Computed values

r2SCAN meta-GGA gives Li_Ga–F_i in wurtzite gallium mononitride (P6_3mc, #186) (net spin 1 μB at charge -2 and 0 μB at charge -3) (remark: the pair isn't bound at some charges; this method missed its lab check) a transition level above valence band (-2/-3) of 1.84 eV and a transition level below conduction band (-2/-3) of 0.52 eV.
rev-vdW-DF2 gives a lone Re adatom on pristine Ge(100) (asymmetric dimers, p(2×2) periodicity) (including any reaction with the surface) (remark: the same calculation in r2SCAN+rVV10 missed its lab check; an atom lies within the surface; it reacts with the surface, and a lower structure may well be missing) a binding energy against the free atom (positive if bound) of 6.63 eV.